According to BEEF-vdW, Ru6CoRhAl8 [Cmmm] has a mixing enthalpy with respect to I4/mmm Ru3CoAl4 and I4/mmm Ru3RhAl4 of 0.833 meV atom⁻¹.